Simulation summary

m-ZrO2(001)/a-SiO2 heterostructure, O atom (bonded to 2 Si at 1.64 Å with an angle of 143°; 5.1 Å into the amorphous SiO2 from the interface) in a stack | HSE06 ΔSCF (remark: atoms' shifts narrowly missed their lab check; one small model of the interface; includes this model's interface dipole) | O 1s XPS chemical shift from the mean line in the interior of the monoclinic ZrO2 layer 2.17 eV